Computed values

Within DFT-LDA, Ti2TaRe3 in P3m1 (remark: doubtful: it includes the strain energy of another functional's geometry) is found to have an E_f of -0.31 eV/atom.
Within r2SCAN meta-GGA, rhombohedral cadmium zinc selenide Cd₆ZnSe₇ in R3m, no. 160 is found to have an E_f of -0.76 eV/atom.
monoclinic Hg₂C₂P₃N in P2₁, no. 4 was studied in DFT-LDA (remark: doubtful: it includes the strain energy of another functional's geometry), where its E_f equals 0.55 eV/atom.
Within DFT-LDA, rhombohedral cadmium beryllium sulfide CdBe₆S₇ in R3m, no. 160 (remark: doubtful: it includes the strain energy of another functional's geometry) is found to have an E_f of -1.05 eV/atom.
Within r²SCAN+D3(BJ), orthorhombic Y₄S₃O₄ in Amm2, no. 38 is found to have an E_f of -3.26 eV/atom.
Within PBEsol+SOC, tetragonal beryllium mercury telluride BeHg₄Te₅ in I4̄, no. 82 (remark: doubtful: it includes the strain energy of another functional's geometry) is found to have an E_f of -0.18 eV/atom.
BeCdHgTe3 in Cm was studied in r2SCAN meta-GGA, where its E_f equals -0.38 eV/atom.
Pd2RhAl in P4/mmm was studied in RPA@PBEsol (remark: doubtful: it includes the strain energy of another functional's geometry), where its E_f equals -0.52 eV/atom.
Within DFT (PBEsol), monoclinic rubidium oxide RbO₃ in P2₁, no. 4 is found to have an E_f of -0.63 eV/atom.
Within r²SCAN+rVV10, rhombohedral PbGeSi₃ in R3m, no. 160 is found to have an E_f of 0.25 eV/atom.
tetragonal cadmium tungsten nitride Cd₃WN₄ in I4̄2m, no. 121 was studied in PET-OMAD-S (machine-learned potential), where its E_f equals -0.04 eV/atom.
rhombohedral cadmium lead telluride CdPbTe₂ in R3m, no. 160 was studied in r2SCAN meta-GGA, where its E_f equals -0.41 eV/atom.
Within r²SCAN+SOC, tetragonal tantalum niobium germanide TaNbGe in I4mm, no. 107 is found to have an E_f of -0.25 eV/atom.
Within N12, hexagonal niobium zinc tin carbide Nb₄ZnSnC₂ in P6̄m2, no. 187 is found to have an E_f of -0.52 eV/atom.
Within DFT (PBEsol), orthorhombic GeNb₃C₃Sn in Amm2, no. 38 is found to have an E_f of 0.41 eV/atom.
tetragonal vanadium molybdenum germanide VMo₅Ge₂ in P4̄m2, no. 115 was studied in r2SCAN meta-GGA, where its E_f equals -0.23 eV/atom.
Within DFT-LDA, rhombohedral yttrium platinum silicide Y₂Pt₃Si in R3̄m, no. 166 is found to have an E_f of -1.19 eV/atom.
LiCdN in R3m was studied in r2SCAN meta-GGA, where its E_f equals -0.25 eV/atom.
Within r²SCAN+rVV10, monoclinic Sn₇Ge₆Pb₃ in Pm, no. 6 is found to have an E_f of 0.11 eV/atom.
monoclinic ordered Ac₂Se₀.₅S₁.₅Te in Cm, no. 8 was studied in DFT (PBEsol), where its E_f equals -2.01 eV/atom.
Within r2SCAN meta-GGA, tetragonal calcium gold copper silicide CaAuCuSi₂ in I4̄m2, no. 119 is found to have an E_f of -0.48 eV/atom.
tetragonal LaBiO₂S in I4mm, no. 107 was studied in DFT (PBEsol), where its E_f equals -2.09 eV/atom.
Within HSE06 hybrid DFT, trigonal zirconium nickel arsenide ZrNi₂As₂ in P3̄m1, no. 164 is found to have an E_f of -0.74 eV/atom.
monoclinic Li₂ThGeS₄ in P2/m, no. 10 was studied in HSE06 hybrid DFT, where its E_f equals -1.37 eV/atom.
Ti3NbN2 in Imm2 was studied in PET-OMat-S (machine-learned potential), where its E_f equals -1.21 eV/atom.
Within DFT (PBEsol), Sr2Ca in R-3m is found to have an E_f of 0.02 eV/atom.
Within SevenNet-0 (machine-learned potential), orthorhombic Zr-Ir-Cu compound ZrIrCu in Cmcm, no. 63 is found to have an E_f of -0.55 eV/atom.
Within r2SCAN meta-GGA, cubic ordered La₃Al₀.₅In₀.₅C in Fm3̄m, no. 225 is found to have an E_f of -0.40 eV/atom.
Within HSE06 hybrid DFT, hexagonal molybdenum zinc indium carbide Mo₄ZnInC₂ in P6̄m2, no. 187 is found to have an E_f of -0.01 eV/atom.
monoclinic Be₂Zn₃Se₃TeS in Cm, no. 8 was studied in r2SCAN meta-GGA, where its E_f equals -0.82 eV/atom.
Within optB86b-vdW, tetragonal zirconium tantalum niobium germanide ZrTaNb₂Ge₂ in P4mm, no. 99 (remark: doubtful: it includes the strain energy of another functional's geometry) is found to have an E_f of -0.50 eV/atom.
Within PET-OMat-S+D3(BJ) (machine-learned potential), trigonal Al₃PSb₂ in P3m1, no. 156 is found to have an E_f of -0.16 eV/atom.